First-principles data

Hg₂CdS₃ (100) surface [Imm2, #44], 4.1 Å thick film by WC -> ionisation energy 5.71 eV
Sc2TeSe [P-6m2], neutral Se-on-Te antisite, 48-atom cell by LDA -> N(E) within ~0.4 eV of EF 0.782 states/eV per atom
Ir₄TiSc₃ (110) surface [P4/mmm, #123], 6.6 Å thick film by r²SCAN+SOC (remark: doubtful: it includes the strain energy of another functional's geometry) -> E_surf 2.05 J m⁻²
Ag₃W₅ (100) surface [Immm, #71], 6.7 Å thick film by r2SCAN (remark: doubtful: the cells may differ in a second way, such as a distortion that only some of them made, so their differences needn't come from the stated change) -> N(E) within ~0.2 eV of EF 0.644 states/eV per atom
GaAgMg₂S₄ [I4̄2m, #121] by SevenNet-l3i5 (machine-learned potential) -> enthalpy of formation -0.97 eV atom⁻¹
langasite-type Ca₃Al₃Si₂NbO₁₄, point defect Pb_Al, on 1 of 6 sublattice sites by r²SCAN+rVV10 -> ΔE_sub 7.48 eV
ZnC4H2O4 [C2/c], P substituting for C (next to 1 H), 1 in 16 by HSE06 (remark: doubtful: it includes the strain energy of another functional's geometry) -> ΔE_sub 1.34 eV
GaNi₆Fe [P4/mmm, #123], point defect V_Ni⁰ (next to 4 Ga and 8 Ni), simulation box of 32 atoms by PBEsol -> N(E) within ~0.4 eV of EF 0.850 states/eV per atom, electron spin polarization in an energy window around EF -31.61 %, net spin magnetic moment per cell 20.6 μB, maximum site-projected spin moment 2.782 μB